At the r2SCAN+U, with Eu²⁺ and U = 5 eV level, hexagonal NaEuBO3 (P6_3/m) shows a r2SCAN+U band gap including 4f electrons of 2.18 eV.